Calculated properties

r²SCAN+U shifted to the HSE06 gap predicts that NiSbP2O8 in P21/m has a refractive index at 589 nm nearly normal to the ac plane of 0.04, a refractive index at 589 nm at 9° to the c axis of 1.57 and a n(589 nm) nearly ⊥ bc of 1.81.
r²SCAN+rVV10 predicts that C18H20CuN6O8 in P-1 has a stiffness matrix element C45 of -11.1 GPa, a stiffness matrix element C46 of 4.3 GPa and a stiffness matrix element C56 of -5.7 GPa.
r²SCAN gives Y2Au4GaAl3 in P-4m2 a L* value of 75, a colour parameter a* of 5, a b* of 2 and a CIELAB chroma C* of 5.
r²SCAN predicts that SnCuY3Se7 in P63 has an average Bader volume of Y of 15.8 Å³, an average Bader volume of Cu of 15.1 Å³, an average Bader volume of Sn of 18.6 Å³ and an average Bader volume of Se of 30.4 Å³.
r²SCAN+U gives Fe2AlO4 in I-4m2 a highest spin moment in any atom-centred sphere of 3.77 Bohr magnetons and a ΔE (lowest non-altermagnetic order minus lowest altermagnetic order) of -11 meV per magnetic atom.
r²SCAN predicts that SnIn3Rh2Ca2 in Cm has a heat of formation of -0.65 eV per atom.
r²SCAN+rVV10 predicts that RhY6Te2 in Pnma has a magnetization M of 0.02 μB/atom.
r²SCAN+U predicts that Cr2CeKO8 in P-3m1 has an avg. Bader charge (K) of 0.90 e, an avg. Bader charge (Ce) of 2.28 e, an avg. Bader charge (Cr) of 2.22 e and an avg. Bader charge (O) of -0.95 e.